{"formula": "gaseous WCl5(thf)", "case": "name: pentachloro(tetrahydrofuran)tungsten", "xc": "binary-encounter-Bethe (BEB) theory on G0W0 levels//ωB97X-D3(BJ)", "remark": "not checked against measurements", "ionization rate constant Kiz for Maxwellian electrons at Te = 2 eV [m³/s]": 8.6e-16, "ionization rate constant Kiz for Maxwellian electrons at Te = 3 eV [m³/s]": 7.3e-15, "ionization rate constant Kiz for Maxwellian electrons at Te = 5 eV [m³/s]": 4.8e-14, "ionization rate constant Kiz for Maxwellian electrons at Te = 10 eV [m³/s]": 2.5e-13}
{"formula": "gaseous Cu(NH2)2", "case": "name: diamidocopper", "xc": "binary-encounter-Bethe (BEB) theory on Hartree-Fock orbitals with an ωB97M-V threshold", "remark": "not checked against measurements; its ionization threshold is unsure", "ionization rate constant Kiz for Maxwellian electrons at Te = 2 eV [m³/s]": 3e-16, "ionization rate constant Kiz for Maxwellian electrons at Te = 3 eV [m³/s]": 2e-15, "ionization rate constant Kiz for Maxwellian electrons at Te = 5 eV [m³/s]": 1.1e-14}